Crystal, Symmetry, Functional, Result
orthorhombic AgNa2F3, Immm, r²SCAN, hole mass (harmonic mean over directions) 2.013 m_e
rhombohedral HfIn2ZnO6, R3, rMS-RPBEl, hole mass (harmonic mean over directions) 1.531 m_e
CdInPSe, R3m, PBEsol, hole mass (harmonic mean over directions) 0.112 m_e; shear modulus (Hill average) 23.21 GPa; Young's modulus (Hill average) 61.54 GPa; elastic constant C11 95.08 GPa; elastic constant C12 41.97 GPa
triclinic Sn2PtPdS8, P-1, r2SCAN+D3(BJ), hole mass (harmonic mean over directions) 0.663 m_e; highest zone-centre vibration of the computed cell 343.9 cm⁻¹; energy of mixing from PdSnS4 and PtSnS4 in the C2/m structure 0.056 meV/atom